DFT results

Task: estimate the r²SCAN result for BaIr$_{2}$Si$_{2}$ [I4/mmm, No. 139].
Answer: formation energy per atom -0.90 eV atom⁻¹

Task: estimate the HSE result for K$_{3}$ScBr$_{6}$ [P2$_{1}$/c, No. 14].
Answer: formation energy per atom -1.93 eV atom⁻¹

Q: What does r²SCAN give for LaCuSi [P6$_{3}$/mmc, No. 194]?
A: The formation energy per atom is -0.67 eV atom⁻¹.

Task: estimate the r2SCAN+rVV10 result for Hg$_{2}$PdCl$_{7}$ [P-1, No. 2].
Answer: formation energy per atom -0.73 eV atom⁻¹

Q: What does r²SCAN give for YPd$_{2}$Si [Pnma, No. 62]?
A: The formation energy per atom is -1.00 eV atom⁻¹.

Task: estimate the r²SCAN result for Ba$_{2}$Pb$_{2}$ZnF$_{10}$ [I4/mmm, No. 139].
Answer: formation energy per atom -3.22 eV atom⁻¹

Q: What does r2SCAN+rVV10 give for Ge$_{5}$O$_{8}$F$_{4}$ [P2/m, No. 10]?
A: The formation energy per atom is -2.08 eV atom⁻¹.

Task: estimate the r²SCAN result for Ti4Ge2N3 [P-3m1].
Answer: formation energy per atom -1.36 eV atom⁻¹